Simulation summary

At the r²SCAN+rVV10 level, La4P3Se in Cmmm shows a n(La 5d) per atom summed over filled states of 1.9, a n(La 4f) per atom summed over filled states of 0.2, an occupied La 4f band center relative to the Fermi level of -2.21 eV, a n(P 3p) per atom summed over filled states of 3.8, an occupied P 3p band center relative to the Fermi level of -2.36 eV and a n(Se 4p) per atom summed over filled states of 4.5.

At the r²SCAN level, NaZnHf2F11 in C2/m shows an effective mass of electrons of 1.60 m0.

According to HSE, Ca2BiCrO6 in Cmc21 has a calculated bandgap energy of 2.5 eV.

According to r²SCAN, WCo2Rh in Ama2 has a net magnetic moment μ of 0.0 μ_B/atom.

According to r²SCAN, HfVMn4 in R3m has an interband imaginary permittivity ε″ at 0.5 eV of 48, an interband imaginary permittivity ε″ at 0.75 eV of 33, an interband imaginary permittivity ε″ at 1 eV of 29, an interband imaginary permittivity ε″ at 1.25 eV of 27, an interband imaginary permittivity ε″ at 1.5 eV of 26 and an interband imaginary permittivity ε″ at 2 eV of 28.

At the r²SCAN level, V3W3Cr2 in Immm shows an ωp of 5.45 eV, a vF,rms of 5.33 ×10⁵ m/s, a λ × ρ0 of 9.62 ×10⁻¹⁶ Ω m², a lowest Drude plasma frequency of 4.17 eV, a largest intraband plasma frequency of 6.15 eV and a product of resistivity and electron mean free path along the most favourable axis of 7.81 ×10⁻¹⁶ Ω m².

At the r²SCAN+rVV10 level, LaFeC in Fmmm shows a compression modulus of 72 GPa.

According to r²SCAN, BaNbRuAs2 in I-4m2 has a density of states at the Fermi energy of 0.51 per eV per atom.